| formula | space group | case | method | atomic volume [A^3/atom] |
|---|---|---|---|---|
| La<sub>2</sub>In<sub>3</sub>AgS<sub>8</sub> | Imm2 | - | PET-OMAD-S (machine-learned potential) | 25 |
| AlTe | R-3m | started as C2/m | r2SCAN+rVV10 | 31 |